Simulation summary

amorphous In-Ga-Zn oxide (In:Ga:Zn = 4:1:1), O atom (bonded to 4 In at 2.06 to 2.47 Å), defect-free, quenched sample 1
functional: LAK on r2SCAN geometries
remark: such values missed their lab check; a learned potential made the glass
nuclear quadrupole coupling constant C_Q of ¹⁷O: 3.28 MHz

reaction Ru(EtCp)(dmpd)(g) + 28 N2O(g) → Ru(s) + 14 CO2(g) + 10 H2(g) + 28 N2(g), dmpd: 2,4-dimethylpentadienyl
functional: CCSD(T) with measured sublimation enthalpies
reaction enthalpy at 298 K: -83.11 eV

an antiparallel bilayer of SnS2 midway between AbC AcB and AbC BaC stacking, sites lettered from the bottom, anions in capitals, in an applied vertical field D/ε0, positive upward, atoms held fixed
functional: rev-vdW-DF2
remark: not checked against measurements
relative stacking energy in a -2 V/nm applied field (AbC AcB set to zero): 18.98 meV per unit cell
relative stacking energy in a -1 V/nm applied field (AbC AcB set to zero): 19.11 meV per unit cell
relative stacking energy in a -0.4 V/nm applied field (AbC AcB set to zero): 19.19 meV per unit cell
relative stacking energy in a 0 V/nm applied field (AbC AcB set to zero): 19.23 meV per unit cell
relative stacking energy in a 0.4 V/nm applied field (AbC AcB set to zero): 19.28 meV per unit cell
relative stacking energy in a 1 V/nm applied field (AbC AcB set to zero): 19.35 meV per unit cell

wurtzite AlN, interstitial phosphorus (P_{i})
functional: r²SCAN
nearest-neighbour distance dNN of P (neighbour: N), charge +5: 1.65 Å
nearest-neighbour distance dNN of P (neighbour: N), charge +3: 1.73 Å
nearest-neighbour distance dNN of P (neighbour: N), charge +1: 1.72 Å
nearest-neighbour distance dNN of P (neighbour: N), charge 0: 1.65 Å
nearest-neighbour distance dNN of P (neighbour: N), charge -1: 1.72 Å

amorphous HfO2 with 6.7×10¹⁴ OH/cm², reaction O-H* + Hf(OtBu)4 → O-Hf(OtBu)3* + tBuOH (Hf(OtBu)4 = tetrakis(tert-butoxo)hafnium) at a full inhibitor layer of butanethiol (bound by BuSH + OH* → C4H9S* + H2O; 3.3 per nm²), less one molecule per cell,, A = 1.19 nm², P = 10 Pa
functional: transition-state theory on r2SCAN+rVV10
remark: not checked against measurements; an unconfirmed saddle; crowded by its periodic images; one patch of a glass that a learned potential made; with estimated vibrations
Arrhenius Ea of the reaction from the adsorbed state at 250 °C: 0.21 eV
log₁₀ of the Arrhenius prefactor for the surface reaction starting from the adsorbed state, in s⁻¹, at 250 °C: 10.4
log10 of the surface reaction rate constant relative to the adsorbed state, k in s⁻¹, T = 250 °C: 8.4

non-crystalline In-Ga oxide of metal composition In:Ga = 1:1, O atom (bonded to 2 In and 1 Ga; to 4 In without the defect; 1.97 Å from the defect) at an O vacancy (charge +2; the missing O was bonded to 1 In and 2 Ga; nearest metals Ga at 1.8 Å, In at 2.3 Å, Ga at 2.7 Å, Ga at 2.8 Å and In at 3.2 Å)
functional: r²SCAN
remark: not checked against measurements; a learned potential made the glass; includes a lasting rearrangement of the glass; without the cell's charged background, about 0.2 eV higher per unit of positive charge; with the core hole its sign may differ
O 1s binding energy shift in the initial-state approximation, relative to the O mean in the pristine film: -0.10 eV
initial-state O 1s core-level binding energy shift relative to the same atom in the defect-free structure: 0.11 eV

hydrogenated amorphous silicon carbonitride (SiCN:H) with 21% H (modelled as Si46N32C26H28), one Kr atom
functional: rev-vdW-DF2 on r2SCAN+rVV10 geometries
remark: not checked against measurements; the glass is a bond-switching model; in some cells counted from a lower form of the glass
dissolution energy at the most favourable site (referenced to the free gas, negative for binding, 5-cell median): -0.25 eV

rutile TiO2 with 4 Sc for Ti and 4 Sb for Ti in 8 formula units, lowest arrangement found, stress-free, space group Cmmm, the ideal rutile cell's axes a ≤ b, single domain at 0 K and fixed strain
functional: LDA
remark: the same calculation in r2SCAN+rVV10 missed its lab check; undoped rutile TiO2 comes out much too soft
dielectric constant along c between fields of ±1 MV/cm: 15.0
induced polarisation along the c axis at 1 MV/cm: 1.24 μC/cm2
dielectric energy density at an applied field of 1 MV/cm in the c direction: 0.62 J/cm³

cubic In2O3, antimony atom occupying an indium lattice site (SbIn), minimum-energy configuration at every charge state
functional: DD-r2SCAN
remark: not checked against measurements
minimum principal component of the elastic dipole tensor, charge state +2, Fermi level at the valence band maximum (positive for expansion): -3.2 eV
middle principal elastic dipole moment at charge +2, Fermi level at VBM (sign convention: positive expands the crystal): -3.2 eV
highest elastic dipole principal value for the defect with charge +2, Fermi level at the top of the valence band (expansion positive): 1.6 eV

a Ga vacancy with added H near the interface of amorphous SiO2 on amorphous InGaZnO4, 2.6 Å into the amorphous InGaZnO4 from interface 1
functional: r²SCAN
remark: one site in one model; shallow levels aren't counted; includes a wider rearrangement of the stack
stable defect charge at EF − EV = 0, with EV that of a-InGaZnO4: 2 e
stable charge state at the CBM of amorphous InGaZnO4: -2 e

InGaZnO4 in a low-density amorphous state at 5.24 g/cm³, Ga atom (bonded to 5 O; to 4 O without the defect; 3.39 Å from the defect) at an O vacancy holding two H (charge +2; as one H on metal and a hydroxyl; the missing O was bonded to 2 In and 2 Zn; nearest metals In at 2.0 Å, In at 2.2 Å, Zn at 2.2 Å, Zn at 2.3 Å and Ga at 3.4 Å)
functional: LAK on r2SCAN geometries
remark: such values missed their lab check; a learned potential made the glass
C_Q(⁷¹Ga): 22.9 MHz

pristine NiAl(110), reaction Hf(NMe2)4 → C8H23HfN4* + H* (by C-H scission; Hf(NMe2)4 = tetrakis(dimethylamido)hafnium) at a full inhibitor layer of aniline (bound by aniline → C6H6N* + ½ H2; 4.3 per nm²), less one molecule per cell,, cell footprint 0.92 nm²
functional: optB88-vdW//r2SCAN+rVV10
remark: not checked against measurements
apparent activation energy relative to the separated reactants: 0.43 eV
transition-state destabilization by the inhibitor (positive if raised), inhibited minus uninhibited surface at their respective best sites: 1.66 eV

MoO2Cl2 + HCHO → Mo(HCOO)(OH)Cl2 (addition, gas phase)
functional: r2SCAN-D4//ωB97X-D3(BJ)
remark: not checked against measurements
ΔHTS (298 K, singlet, step 1 of 2, vs. separated reactants): 48.9 kJ mol⁻¹

asymmetric 48.2° grain boundary (5 -7 1)/(-1 -1 1) (Σ15) in L12 Zr3Al
functional: GGA-PBEsol
remark: not checked against measurements
grain boundary energy per unit area: 0.9 J m⁻²

Cu (Fm-3m), under a constant hydrostatic pressure of 4 GPa, in tension along [100], other stresses relaxed, stress and strain counted from the hydrostatic state
functional: RPBE
remark: not checked against measurements; in r2SCAN an instability sets in before the peak
theoretical tensile strength, taken at the first true-stress peak: 25.8 GPa
engineering strain corresponding to the ideal tensile strength: 37.5 %

bare Ru(0001) surface relative to amorphous SiO2 with 4.1 OH nm⁻², initial uptake of tricarbonyl(trimethylenemethane)ruthenium after the inhibitor iodoethane (100 Pa; a layer with a one-molecule gap in each cell wherever it stays), at 10 Pa precursor
functional: transition-state theory on optB88-vdW//r2SCAN+rVV10 (no better than guessing on published processes)
remark: r2SCAN+rVV10 missed its lab check on sticking probabilities; first steps on ideal surfaces, not a film's selectivity; one patch of a glass that a learned potential made; the reference surface relaxed to a lower form; the slab has a lower form; this approach missed its lab check on selectivity; uptake on Ru(0001) may be too high
log10 of the Ru(0001)/SiO2 uptake rate ratio at 150 °C: 4.6

4H-SiC, aluminum-vacancy pair (AlSi–VC), 4H polytype, charge 0, spin 1/2, on the hexagonal site of C and the quasi-cubic site of Si, about Cs symmetry, nucleus: Si with 4 C at 1.88 to 1.89 Å, 3.04 Å from the atom with the most spin, mean of 2 alike
functional: r2SCAN on HSE06 geometries
remark: the isotropic part lacks core polarization
²⁹Si isotropic hyperfine coupling constant: -23.1 MHz
anisotropic ²⁹Si hyperfine constant b (A∥ = a + 2b): -1.95 MHz

NH2N/Mo(321) adsorption system
functional: optB88-vdW//rev-vdW-DF2
remark: the same calculation in rev-vdW-DF2 missed its lab check
formation energy w.r.t. NH3(g) + H2(g): -0.24 eV

isolated Sr⁰–Pb⁰ atom pair, lowest-energy state found, classical scattering from the repulsive branch, as a function of c.m. collision energy
functional: scalar-relativistic r2SCAN
remark: not checked against measurements
MTCS at 100 eV: 5.79 Å²
MTCS at 300 eV: 3.62 Å²
MTCS at 1000 eV: 2.05 Å²
MTCS at 3000 eV: 1.12 Å²

monoclinic intermetallic CuAl (C2/m), randomly distributed Cu_Al substitutional defects, concentration 12% on the aluminum sublattice, 6.0 per 100 sites overall, frozen ions, orientationally averaged
functional: PBEsol + Kubo-Greenwood
remark: not checked against measurements
residual electrical resistivity: 14.5 micro-ohm cm
residual resistivity per unit defect concentration: 2.4 μΩ cm per % of sites

otherwise H-covered Si(001)-2×1, reaction GeH3Cl(g) → GeH3* + Cl* (dissociative adsorption) at the two atoms of one dimer (bare Si and bare Si), 2.36 nm² cell
functional: rev-vdW-DF2//r2SCAN+rVV10
remark: not checked against measurements
reactant adsorption energy (negative if bound): -0.55 eV
E_rxn of the product vs. separated reactants: -2.67 eV

H interstitial in an amorphous Ga-Zn mixed oxide (Ga:Zn = 1:5 by moles of metal), +1 charge, hydroxyl H on an O linked to Zn at 1.97, 1.98, 2.46 Å, next O at 1.92 Å from H
functional: r²SCAN
remark: a learned potential made the glass; this method's wavenumbers just missed their lab check
harmonic O-H stretching frequency: 3598 1/cm
d(O–H): 0.971 Å
H Bader charge: 0.57 e

an isolated pair of neutral Ni and Tc atoms, lowest electronic state found, relative to the separate atoms
functional: scalar-relativistic Hartree-Fock
remark: not checked against measurements
interatomic potential energy U(r) at r = 0.7 Å: 549.1 eV
interatomic potential energy U(r) at r = 0.8 Å: 311.6 eV
interatomic potential energy U(r) at r = 0.9 Å: 185.4 eV
interatomic potential energy U(r) at r = 1 Å: 114.2 eV
interatomic potential energy U(r) at r = 1.1 Å: 72.09 eV
interatomic potential energy U(r) at r = 1.2 Å: 46.75 eV

w-InN, phosphorus atom occupying an indium lattice site (PIn), for atomic reservoirs at Δμ(P) = -1.29 eV and Δμ(In) = 0 eV, zero being the pure element
functional: r2SCAN with HSE06 band edges
remark: an unsure finite-size correction; not checked against measurements
formation energy E_f of the defect with charge +2 for a Fermi level at the top of the valence band: -2.17 eV
formation energy with the Fermi level at midgap: -1.49 eV

alpha-Al2O3, interstitial iron (Fe_{i}), charge +1, spin 3/2, about Ci symmetry, nucleus: Al with 6 O at 1.84 to 1.98 Å, 3.69 Å from the atom with the most spin, mean of 2 alike
functional: HSE
²⁷Al quadrupolar coupling constant: -2.69 MHz
EFG asymmetry parameter η: 0.81
spin-up minus spin-down electron count in the atom's Voronoi cell: 0.002 electrons
p-orbital spin population in the atom's PAW sphere: 0.001 electrons

gas-phase dissociative electron attachment e⁻ + SiHMeCl → SiHMe⁻ + Cl
functional: ωB97M-V//ωB97X-D3(BJ)
remark: not checked against measurements
thermochemical threshold Eth(0 K): 3.06 eV

gas-phase electron-impact dissociative ionization e + AlClBr2 → AlBr2⁺ + Cl + 2e
functional: CCSD(T)//ωB97X-D3(BJ)
remark: not checked against measurements
thermochemical threshold Eth(0 K): 12.45 eV

cubic Y2O3 (Ia-3), Zn on Y's site, on the 24d site with 6 O neighbours at a mean 2.28 Å
functional: DD-RSH-CAM
remark: the carriers may be the host's own; a charge may not be stable; a further charge may be stable; this method missed its lab check
lowest stable defect charge state: -3 e

gaseous PH2(SiH3)
functional: PBE0-D3(BJ)
molecular dipole: 0.64 D
ε_HOMO: -7.65 eV
calculated ΔE_HOMO-LUMO: 7.31 eV
E_ZPE: 110.1 kJ mol⁻¹
S⦵(298 K): 280 J/(mol K)
harmonic ν̃ of the most intense IR band: 896 1/cm

amorphous WO3 with 4.1 OH/nm² (model of the native oxide on W), butanethiol adsorbed, A = 1.46 nm², P = 10 Pa
functional: transition-state theory on optB88-vdW//r2SCAN+rVV10
remark: not checked against measurements; one patch of a glass that a learned potential made
log10(equilibrium coverage) of the molecularly adsorbed species at 250 °C, as a fraction of sites and with reactions neglected: -4.1

regular O atom near the interface of amorphous Al2O3 on ZnO(11-20), 0.5 Å into the amorphous Al2O3 from interface 1, total charge +1, reaction: O-H → H on another O, sought towards the channel's middle
functional: r²SCAN
remark: one path at one site in one model; only H's modes are counted; not checked against measurements
zero-point energy of the transition state minus that of the reactant state, with hydrogen: -0.152 eV
zero-point energy contribution to the forward reaction barrier for deuterium: -0.108 eV
zero-point correction to the reverse barrier with hydrogen: -0.136 eV
ZPE correction to the reverse activation energy (D): -0.096 eV
change in reaction energy due to zero-point energy, for hydrogen: -0.016 eV
reaction-energy shift from zero-point motion for ²H: -0.011 eV

the gas-phase dissociative electron attachment e⁻ + V(NEtMe) → V + NEtMe⁻
functional: r2SCAN-D4//ωB97X-D3(BJ)
remark: not checked against measurements; a ground state's spin is unsure
thermochemical threshold Eth(0 K): 2.97 eV